{"formula": "potassium sodium zinc fluoride KNaZn₂F₆", "sg": "Fm3̄m, #225", "case": "P = 9 GPa", "xc": "PET-OMAD-S (machine-learned potential)", "remark": "without LO-TO splitting", "highest zone-center phonon [cm⁻¹]": 628}
{"formula": "palladium platinum telluride PdPtTe₂", "sg": "P3̄m1, #164", "xc": "PET-OMat-S (machine-learned potential)", "remark": "without LO-TO splitting", "highest zone-center phonon [cm⁻¹]": 153}